DFT results

[r2SCAN meta-GGA] Ag2K3Rb3O2 (P-4m2) (remark: doubtful): conduction-band effective mass = 0.34 m_0
[DFT (PBEsol)] ZrSiC2 (P6_3mc), -1.2% biaxial strain parallel to (0001): conduction-band effective mass = 0.44 m_0
[PBE+D3(BJ)] Sn2SSe3 (P-3m1), +1% biaxial strain parallel to (0001): conduction-band effective mass = 0.28 m_0
[DFT (PBE)] MgCd3S2Te2 (P3m1), on the lattice of MgZn3S2Te2: conduction-band effective mass = 0.12 m_0
[DFT (PBEsol)] Na3LiS4 (P-3m1), +1.2% biaxial strain in the (0001) plane: conduction-band effective mass = 0.73 m_0
[r2SCAN meta-GGA] In2Sc5N7 (I4/mmm), +2% biaxial strain parallel to (110): conduction-band effective mass = 0.30 m_0
[DFT-LDA] S (elemental sulfur) (P3_221) (remark: doubtful: it relaxed to a cell whose proportions differ from the given one's by over 8%): conduction-band effective mass = 1.01 m_0
[RPBE] In2AlGaO6 (R3): conduction-band effective mass = 0.22 m_0
[DFT (PBE)] Ga4P3As (Cm), -3% axial strain in the [010] direction (remark: doubtful): conduction-band effective mass = 0.18 m_0
[DFT (PBE)] ZrBa2Si2O8 (P4bm), +3% biaxial strain parallel to (001): conduction-band effective mass = 0.51 m_0
[DFT (PBE)] CdPb3SSe3 (R3m), +2% biaxial strain in (0001), no Poisson relaxation: conduction-band effective mass = 0.14 m_0
[optB86b-vdW] SnGeS3Se (P1), +1.5% biaxial strain parallel to (001): conduction-band effective mass = 0.35 m_0